Calculated properties

## Zn$_6$SeTe$_5$ [Cm], neutral vacancy on the zinc sublattice (site 3 of 6), 36-atom cell, μ$_i$ = μ$_i$(pure element)
PET-OMat-S (machine-learned potential) results
E$_{form}$: 2.05 eV

## Ti3Nb2Ru6Al [Pmm2], neutral Ti vacancy (next to 1 Al, 1 Nb, 8 Ru and 4 Ti), 24-atom cell, from the pure elements
DFT-HSE06 results
remark: doubtful: it includes the strain energy of another functional's geometry
E$_{form}$: 3.92 eV

## MnAu5Zn2 [Pbam], neutral Au vacancy (site 1 of 3), 32-atom cell, from the pure elements
DFT-HSE06 results
remark: doubtful: it includes the strain energy of another functional's geometry
E$_{form}$: 0.58 eV

## In$_4$Al$_4$P$_3$As$_5$ [Cm], neutral arsenic-on-aluminum antisite defect (next to 2 As and 2 P), 32-atom cell, μ$_i$ = μ$_i$(pure element)
DFT (LDA) results
remark: doubtful: it includes the strain energy of another functional's geometry
E$_{form}$: 2.29 eV

## Sr$_2$Au$_3$Ga$_4$Bi [P-4m2], neutral vacancy on the gold sublattice (8-fold site), 30-atom cell, μ$_i$ = μ$_i$(pure element)
r2SCAN+D4 results
E$_{form}$: 0.56 eV

## AgCuTl2Cl6 [I4/mmm], neutral Tl-on-Cl antisite (site 2 of 2), 30-atom cell, from the pure elements
r2SCAN+SOC results
remark: doubtful: it includes the strain energy of another functional's geometry
E$_{form}$: 0.08 eV

## La$_2$ZrPd$_9$ [P4/mmm], neutral vacancy on the palladium sublattice (site 4 of 4), 24-atom cell, μ$_i$ = μ$_i$(pure element)
DFT-r2SCAN results
E$_{form}$: 1.81 eV

## YRh$_2$Bi$_2$ [Pmmn], neutral vacancy on the bismuth sublattice (10-fold site), 30-atom cell, μ$_i$ = μ$_i$(pure element)
DFT-HSE06 results
remark: doubtful: it includes the strain energy of another functional's geometry
E$_{form}$: 1.38 eV

## MgScNi$_4$ [F-43m], neutral scandium-on-magnesium antisite defect, 24-atom cell, μ$_i$ = μ$_i$(pure element)
DFT-HSE06 results
remark: doubtful: it includes the strain energy of another functional's geometry
E$_{form}$: -0.57 eV

## Y$_2$I$_3$ [C2/m], neutral vacancy on the iodine sublattice (site 3 of 3), I-rich case, periodic cell with 30 atoms
HSE06+D3(BJ) results
remark: doubtful: it includes the strain energy of another functional's geometry
E$_{form}$: 4.06 eV

## MnCr$_2$S$_4$ [P-1], neutral vacancy on the chromium sublattice, 28-atom cell, μ$_i$ = μ$_i$(pure element)
MACE-MPA-0 (machine-learned potential) results
remark: doubtful
E$_{form}$: 1.95 eV

## MgMn$_2$SnO$_6$ [R3], neutral tin-on-manganese antisite defect (site 1 of 2), 40-atom cell, μ$_i$ = μ$_i$(pure element)
DFT-HSE06 results
remark: doubtful: it includes the strain energy of another functional's geometry
E$_{form}$: 0.23 eV